LAK run on Al on Si's site in a stack of amorphous SiO2 between TaN(001) electrodes with 4.0 more O per nm², 9.5 Å from the electrode's outer plane at interface 1, in the amorphous SiO2, at a site bonded to 4 O, 8.0×10¹³ per cm² (remark: one site in one model; includes another atom's leaving its site; includes a wider rearrangement of the stack; a lone defect's would differ; not checked against measurements) finished: formation energy at the electrode's Fermi level (against fcc Al and Si) = -0.46 eV
r2SCAN run on N vacancy in a stack of orthorhombic Hf0.5Zr0.5O2 between TiN(111) electrodes, in the electrode, 3.5 Å from interface 1, coordinated by 6 Ti, 6.3×10¹³ cm⁻² (remark: one site in one model; not checked against measurements) finished: E^f at EF of the metal electrode, vs. N2 molecules = 3.08 eV